1. aluminium (space group Fm-3m), randomly placed Ti atoms on Al sites, 12.0 per 100 lattice sites: PBEsol d_min(Ti–Ti) 2.75 Å, closest Ti···Al contact 2.71 Å, d_min(Al–Al) 2.70 Å